DFT results

With GGA-PBEsol, we obtain for substitutional nitrogen on the phosphorus site (NP) (site 3 of 3) in Ga7AlP3As5 (space group Cm) (substituted fraction x = 1/6) a substitution energy of 0.68 eV.
With PET-MAD-S 1.6 (machine-learned potential), we obtain for substitutional palladium on the tantalum site (PdTa) in θ-tantalum nitride (substituted fraction x = 1/18) a substitution energy of 3.14 eV.
With TM, we obtain for Sb substituting for Sn in CaBi2SnO6 (space group R3) (1 in 4) (remark: doubtful: it includes the strain energy of another functional's geometry) a substitution energy of 1.84 eV.
Calculations on Te substituting for S (site 2 of 3) in Sn4Ge4S3Se5 (space group Pm) (1 in 6) with LDA (remark: doubtful: it includes the strain energy of another functional's geometry) yield a substitution energy of 0.69 eV.
With LDA, we obtain for Te substituting for Se (site 1 of 6) in a sheet of WMo4S4Se6 (1 in 12) (remark: doubtful: it includes the strain energy of another functional's geometry) a substitution energy of 0.82 eV.
With PET-OMat-S (machine-learned potential), we obtain for Sb substituting for Ti in MgTiF6 (space group R-3) (1 in 4) a substitution energy of 6.48 eV.
Calculations on O substituting for N in ScHfN2 (space group P63/mmc) (1 in 16) with HSE06 yield a substitution energy of -1.57 eV.
Calculations on Zr substituting for Ta in TiTaSn4 (space group I4/mcm) (1 in 4) with GGA-PBEsol yield a substitution energy of -0.60 eV.
Calculations on substitutional platinum on the niobium site (PtNb) in C15 NbCr2 (substituted fraction x = 1/8) with r²SCAN yield a substitution energy of -0.36 eV.
Calculations on substitutional cadmium on the zinc site (CdZn) (site 1 of 5) in IrZn15 (space group P-6m2) (substituted fraction x = 1/45) with PET-OMAD-S (machine-learned potential) yield a substitution energy of 0.34 eV.
With PET-OMAD-S (machine-learned potential), we obtain for Si substituting for Al in MgSc2Ru4Al (space group P4/mmm) (1 in 4) a substitution energy of -0.72 eV.
Calculations on substitutional palladium on the nickel site (PdNi) (site 1 of 2) in Ni3Al2 (space group Fdd2) (substituted fraction x = 1/18) with HSE06 (remark: doubtful: it includes the strain energy of another functional's geometry) yield a substitution energy of -0.48 eV.
With r²SCAN, we obtain for substitutional indium on the lead site (InPb) (site 1 of 2) in Pb7SnS8 (space group I4/mmm) (substituted fraction x = 1/14) a substitution energy of 0.54 eV.
With r²SCAN+rVV10, we obtain for substitutional lanthanum on the strontium site (LaSr) in Sr2Au3Al6 (space group P31m) (substituted fraction x = 1/6) (remark: doubtful: it includes the strain energy of another functional's geometry) a substitution energy of -0.66 eV.
Calculations on substitutional potassium on the rubidium site in Rb2PdI6 (space group #225) (1 in every 8 substituted) with r²SCAN+rVV10 yield a substitution energy of 0.24 eV.
Calculations on substitutional silver on the gold site (AgAu) in Sr3Au2 (space group R-3) (substituted fraction x = 1/12) with optB88-vdW (remark: doubtful: it includes the strain energy of another functional's geometry) yield a substitution energy of 1.11 eV.
With SCAN, we obtain for As substituting for Ge (next to 3 Si and 1 Sn) in SnSi5Ge6 (space group P2) (1 in 12) (remark: doubtful: it includes the strain energy of another functional's geometry) a substitution energy of 0.51 eV.
With GGA-PBEsol, we obtain for substitutional phosphorus on the germanium site (PGe) (site 1 of 3) in Ge3Si3C4 (space group Imm2) (substituted fraction x = 1/15) (remark: doubtful: it relaxed to a cell whose proportions differ from the given one's by over 8%) a substitution energy of 0.67 eV.
Calculations on substitutional rhodium on the nickel site (RhNi) in CsCl-type nickel monoaluminide (substituted fraction x = 1/16) with GGA-PBEsol yield a substitution energy of -0.66 eV.
With r²SCAN+D3(BJ), we obtain for substitutional arsenic on the tellurium site (AsTe) (site 1 of 4) in Hf3S2Te4 (space group P3m1) (substituted fraction x = 1/16) a substitution energy of 0.76 eV.
Calculations on substitutional sulfur on the oxygen site (SO) (site 2 of 3) in tellurium dioxide (space group Ima2) (substituted fraction x = 1/32) with r²SCAN (remark: doubtful: it includes the strain energy of another functional's geometry) yield a substitution energy of 2.68 eV.
Calculations on H substituting for O (site 3 of 4) in NbVO5 (space group Pnma) (1 in 20) with r²SCAN yield a substitution energy of 4.11 eV.
Calculations on Zn substituting for Cu in chalcopyrite CuInSe2 (space group I-42d) (1 in 10) with HSE06 (remark: doubtful: it includes the strain energy of another functional's geometry) yield a substitution energy of 0.51 eV.
Calculations on substitutional phosphorus on the nitrogen site (PN) in Ga4NAs2Sb (space group I-4) (substituted fraction x = 1/4) with SevenNet-0+D3(BJ) (machine-learned potential) yield a substitution energy of -1.24 eV.
Calculations on substitutional zirconium on the actinium site (ZrAc) in AcScO3 (space group Imma) (substituted fraction x = 1/8) with OFR2 (remark: doubtful: it includes the strain energy of another functional's geometry) yield a substitution energy of 3.27 eV.
With PET-OMAD-S (machine-learned potential), we obtain for substitutional phosphorus on the germanium site (PGe) (site 4 of 8) in Sn3Ge8Si (space group P3m1) (substituted fraction x = 1/24) a substitution energy of -0.07 eV.
Calculations on substitutional germanium on the boron site (GeB) in Sr3B2O6 (space group R-3c) (substituted fraction x = 1/8) with r²SCAN+D3(BJ)-ATM yield a substitution energy of 4.24 eV.
Calculations on Si substituting for Ge (4-fold site) in Sr2Ir4InGe3 (space group C222) (1 in 9) with GGA-PBEsol yield a substitution energy of -0.29 eV.
Calculations on substitutional sodium on the rubidium site (NaRb) in RbKPtTe2 (space group Imm2) (substituted fraction x = 1/8) with r²SCAN yield a substitution energy of 0.52 eV.
With r²SCAN, we obtain for substitutional chromium on the bismuth site (CrBi) in alpha-bismuth ferrite (substituted fraction x = 1/8) a substitution energy of -1.26 eV.
With GGA-PBEsol, we obtain for W substituting for Cu in Cu3Sn (space group P63/mmc) (1 in 18) (remark: doubtful) a substitution energy of 2.09 eV.
With HSE06, we obtain for Pb substituting for Ge in GeI2 (space group P63mc) (1 in 8) (remark: doubtful: it includes the strain energy of another functional's geometry) a substitution energy of -1.06 eV.